Mg3ZnO4 (space group Pm-3m)
functional: DFT (PBE)
electron effective mass m*: 0.26 mₑ

GeTiO₃, 2D slab
functional: PBEsol+U
remark: doubtful
electron effective mass m*: 6.94 mₑ